{"compound": "CaMgSi2O6 in non-crystalline form", "system": "reaction Si-O + NH3 → Si-NH2 + H-O of one molecule with one Si-O bond, for cleavage of one 1.65 Å bond chosen for its low final-state energy, with attack on Si bound to 4 O and the leaving O bridging 1 Si and 2 Mg at 113° and 125° to the cleaved bond", "method": "r2SCAN on r2SCAN+rVV10 geometries", "remark": "the same calculation in r2SCAN+rVV10 missed its lab check on reaction energies; a learned potential made the glass; other bonds change too; the search is unsure in glasses with a metal", "reaction energy relative to the gas-phase molecule and the pristine glass (negative = exothermic) [eV]": 0.18}
{"compound": "3C-SiC", "space_group": "F-43m", "system": "interstitial Si, 3C polytype, charge +2, spin 1, about C3v symmetry", "method": "r2SCAN on HSE06 geometries", "remark": "the ground state is unsure; the cell is far too small for this state", "N↑ − N↓ summed over all C atoms [electrons]": 0.47, "N↑ − N↓ summed over all Si atoms [electrons]": 1.53}
{"compound": "aqueous H3PO4/H3O⁺ scission of the Si-O bond of Si(OH)2-O within the cyclic cluster Si(OH)2O(SiH2O)4, a SiO2 model", "system": "3 additional explicit water molecules, 1 M preassociated etchant, associative pathway", "method": "ωB97M-V/SMD//B3LYP-D4", "remark": "this method missed its lab check", "gas-phase electronic component of the free-energy barrier at 25 °C [kJ mol⁻¹]": -5.8, "continuum solvation component of the Gibbs free energy barrier at 25 °C [kJ mol⁻¹]": -13.0, "vibrational zero-point term in the activation Gibbs energy at T = 25 °C [kJ mol⁻¹]": 17.9, "thermal enthalpy term ΔH‡_therm of the Gibbs energy of activation at 25 °C [kJ mol⁻¹]": -4.2, "activation entropy term −TΔS‡ at 25 °C [kJ mol⁻¹]": 70.1}
{"compound": "fully OH-passivated Si(111) (one group on each first-layer atom)", "system": "band of the bend of OH bonded to Si (mixed with the motion of the slab's own bonds; Si-O stretch of OH bonded to Si; 8 modes per cell) at the reacting site before the step O-H* + HfCl4 → O-HfCl3* + HCl, computational cell 1.2 nm² in area", "method": "GGA-PBEsol", "remark": "not checked against measurements; an idealized termination", "IR band intensity per simulation cell (electric field along the surface normal) [km/mol]": 240}
{"compound": "V_Ga-H complex near the interface of SiO2 on polar GaN faces", "system": "depth 3.3 Å in the GaN, Ga-polar (0001) face against SiO2, interface 1", "method": "HSE06 hybrid DFT", "remark": "one site in one model; this method missed its lab check", "(0/-1) charge transition level above the VBM of GaN [eV]": 1.06, "(-1/-2) charge transition level above the VBM of GaN [eV]": 1.53}
{"compound": "non-polar orthorhombic Hf0.5Zr0.5O2 (space group Pbcn) co-doped with 3.12 cat.% Zn and 3.12 cat.% W", "system": "zero stress, one Hf15Zr15ZnWO64 special quasirandom structure (SQS)", "method": "HSE06 on r2SCAN+rVV10 geometries", "remark": "not checked against measurements", "energy referenced to the polar Pca21 structure [meV per formula unit]": 2.5}
{"compound": "NH2NH adsorbed on Rh(111) precovered with 1.3 hfac per nm²", "system": "1.57 nm² cell, hfac: hexafluoroacetylacetonate", "method": "rev-vdW-DF2", "remark": "this method missed its lab check on clean surfaces", "E_f (vs. NH3(g), H2(g)) [eV]": 0.12}
{"compound": "amorphous In-Ga-Zn oxide (In:Ga:Zn = 1:3:2)", "system": "O atom (bonded to 1 Ga and 2 Zn; 2.31 Å from the defect) at an O vacancy with one H 2.6 Å away (charge -1; as H on metal; the missing O was bonded to 1 Ga and 3 Zn; the metals nearest to the vacant site are Ga at 1.5 Å, Zn at 1.7 Å, Zn at 1.8 Å, Zn at 3.0 Å and Ga at 3.3 Å)", "method": "r2SCAN meta-GGA", "remark": "not checked against measurements; a learned potential made the glass; metals trap two of the electrons, and in HSE06 such forms are almost never as stable as charge +1; without the cell's charged background, about 0.2 eV higher per unit of positive charge; with the core hole its sign may differ", "O 1s binding energy shift in the initial-state approximation, relative to the O mean in the pristine film [eV]": -0.65, "ΔE_B(O 1s, initial state) with respect to the same site in the defect-free cell [eV]": -0.46}
{"compound": "GaF3(01-12) with an extra GaF3 formula unit", "system": "reaction Ga* + 3 F* + PMe3(g) → GaF3(PMe3)(g) at the added Ga atom (originally bonded to 6 F), periodic surface cell, 2.01 nm² in area", "method": "rev-vdW-DF2//r2SCAN+rVV10", "remark": "not checked against measurements", "overall reaction energy per atom removed [eV]": 0.51}
{"compound": "bare Al(111)", "system": "C atom (in C6O5W; bonded to O and W; one of 5 alike) of reacted W(CO)6 (split into C6O5W (on Al) and O (on Al)), coverage 0.91 per nm²", "method": "r2SCAN on r2SCAN+rVV10 geometries", "remark": "other products may be lower", "net Bader charge of the carbon atom in the ground state [e]": 0.63, "C Bader charge (core-hole state, incl. hole charge) [e]": -0.01, "extra electrons in the adsorbate's Bader volumes with the core hole relative to the ground state (overestimate of charge transfer)": 0.77, "max–min spread in initial-state C 1s chemical shifts among like atoms [eV]": 0.56}
{"compound": "Al:CdSe in the wurtzite (P6₃mc) structure at [Al] = 2.4×10²⁰ cm⁻³, i.e. 1.39% of the Cd sites", "system": "neutral dopants in a periodic supercell, lattice constants fixed at the undoped r2SCAN+rVV10 values, without SOC", "method": "LAK on r2SCAN geometries", "remark": "not checked against measurements", "Fermi energy referenced to the CBM (RBA, dopant-free host, same electron density) [eV]": 0.740, "electronic density of states at E_F from the undoped band structure, rigidly filled with the same number of conduction electrons [per eV per cm³]": 6.9e+20}
{"compound": "wet-etch step in which H3PO4 in water breaks the Y-O bond of the Y2O3 cluster model Y(OH)2(H2O)-OY(OH)2(H2O)", "system": "extra explicit waters: 3, etchant: 1 M, path: new group binds to the metal first", "method": "ωB97M-V/SMD//B3LYP-D4", "remark": "this method missed its lab check; the change with temperature is unreliable; the metal has fewer neighbors than in many solids, so may react far more easily than its film; the metal may hold too few waters; ωB97M-V's barriers on metals are below measured ones; forms with a further bridge, which can be much lower, were left out", "Δ‡G at 80 °C (greatest increase from the reactants or any preceding local minimum, counting those off the path) [kJ mol⁻¹]": 47.7, "lg(k/s⁻¹) per bond from Eyring theory at 80 °C and c(etchant) = 1 mol/L": 5.8, "Δ‡G at 160 °C (greatest increase from the reactants or any preceding local minimum, counting those off the path) [kJ mol⁻¹]": 48.8, "lg(k/s⁻¹) per bond from Eyring theory at 160 °C and c(etchant) = 1 mol/L": 7.1}